Simulation summary

rev-vdW-DF2//r²SCAN+rVV10 run on clean p(2×2)-reconstructed Ge(100) surface with asymmetric dimers, SiH3Cl adsorbed, slab cell with a surface area of 1.28 nm² (remark: this method missed its lab check on desorption) finished: adsorption energy for molecular (undissociated) adsorption, negative if favorable = -0.39 eV
optB88-vdW//rev-vdW-DF2 run on dissociation of adsorbed Al(N(CH₃)₂)(Me-amd) into Al(N(CH₃)₂)* and Me-amd* on Al/Rh-terminated RhAl(110), Me-amd: N,N'-dimethylacetamidinate (remark: this method puts whole depositions too far uphill) finished: ΔE_rxn (species adsorbed separately) = 0.68 eV
GGA-PBEsol run on α-In2Se3-type monolayer of In2Se3 in its polar form, the polar form is taken with its fourfold metal below and sixfold above, doped by two symmetric gates, carriers at 300 K, atoms held fixed, steps are vacuum above minus below, each extrapolated to the plane midway between the outermost atoms (remark: not checked against measurements) finished: electrostatic potential step Δφ at a 2D hole density of 10×10¹³ cm⁻² = -952.0 mV, electrostatic potential step Δφ at a 2D hole density of 3×10¹³ cm⁻² = -1149.1 mV, electrostatic potential step Δφ at a 2D hole density of 1×10¹³ cm⁻² = -1204.2 mV, built-in potential step without free carriers = -1231.4 mV, electrostatic potential step at ne = 1×10¹³ cm⁻² = -1200.0 mV, electrostatic potential step at ne = 3×10¹³ cm⁻² = -1136.5 mV
r²SCAN on r²SCAN+rVV10 geometries run on adsorbate-free W(110), surface W atom (bonded to 10 W, and to N and C of the adsorbate; 0.1 Å above the adsorbate-free surface's top heavy atom; one of 2 alike) beside intact adsorbed 1,3-dimethylimidazol-2-ylidene, adsorption density 0.88 nm⁻² finished: Bader effective charge of tungsten in the ground state = 0.38 e, W Bader charge (core-hole state, incl. hole charge) = -0.19 e
harmonic transition-state theory on rev-vdW-DF2 run on reaction Ir(Me-amd)(CO)* → Ir(CO)* + Me-amd* on Si-terminated IrSi(011) (axes b < a < c), Me-amd: N,N'-dimethylacetamidinate (remark: this method missed its lab check on barriers) finished: log₁₀ of the forward rate constant kf (s⁻¹) at 200 °C = 6.4, log₁₀ of the forward rate constant kf (s⁻¹) at 300 °C = 7.4, log₁₀ of the forward rate constant kf (s⁻¹) at 400 °C = 8.1, log10 of the reverse rate coefficient in s⁻¹ per surface site at 300 °C, for unit coverages of the reacting species = 7.2
r²SCAN run on ZrB₂ (P6/mmm), solute Al atoms, chemical potentials bounded by the elemental phases or spontaneous vacancy formation, competing compounds not considered (remark: this method missed its lab check; may not be converged with the cell's size; this route is in doubt) finished: Q (V_Zr mechanism, equilibrium, Zr-rich, from the most stable site) = 11.93 eV, activation energy for Zr-vacancy-mediated diffusion at equilibrium under B-rich conditions, referenced to the most stable site = 6.88 eV
rev-vdW-DF2 run on CH₄ adsorbed on the Al-terminated Al₃Ta(110) surface (remark: this method missed its lab check) finished: adsorption energy, with more negative values meaning stronger binding = -0.13 eV
harmonic transition-state theory on RPBE//rev-vdW-DF2 run on the reaction MoH((CH3)3CN)2Cl* → Mo((CH3)3CN)2Cl* + H* on Mo(110) finished: log10 of the reverse rate coefficient in s⁻¹ per surface site at 300 °C, for unit coverages of the reacting species = 9.6